Simulation summary

crystal & case & functional & remark & result \\
\hline
Br as an interstitial at the interface of Si on Si0.75Ge0.25(001) & 1.66×10¹⁴ per cm² & r2SCAN & the alloy is an ordered stand-in & interstitial energy in the Si$_{0.75}$Ge$_{0.25}$ interior with respect to the main interface site 0.00 eV; E$_{rel}$ of the interface interstitial vs. the main interface site 0.00 eV; ΔE (interstitial in Si bulk minus main interface site) 0.04 eV \\
Ni$_2$Si on top of Si(100), with segregated Sb & - & r²SCAN with HSE06 band edges & this method failed its lab check & E$_c$ − E$_F$ at the interface 0.33 eV; E$_F$ − E$_v$ at the interface 0.79 eV \\
ilmenite-structured MgTiO$_3$(0001)/Ag(001) interface & - & r²SCAN+rVV10 & - & interlayer distance at the interface 2.25 Å \\
Pnma YScO3(001) on P-4m2 AlInP2(100) [zincblende (110)] & - & r²SCAN+rVV10 with HSE06 band edges & - & VBM of YScO$_3$ relative to AlInP$_2$ -2.32 eV; CBM of YScO$_3$ relative to AlInP$_2$ 1.80 eV \\
film of Be$_3$Hf on a-Al$_2$O$_3$ & - & r²SCAN with HSE06 band edges & a learned potential made the glass; doubtful & E$_F$ − E$_v$ at the interface 4.626 eV \\
NbO on ZnO(000-1) & - & r2SCAN & - & energy per unit interface area -4.00 J/m² \\
Mo$_3$P on top of AlN(10$\bar{1}$0) & - & r2SCAN & - & energy per unit interface area 2.09 J/m² \\
Mg$_2$V$_2$O$_7$(001)/Te(10$\bar{1}$0) & - & r²SCAN+rVV10 with HSE06 band edges & - & VBM of Mg$_2$V$_2$O$_7$ relative to Te -3.55 eV; CBM of Mg$_2$V$_2$O$_7$ relative to Te 0.26 eV \\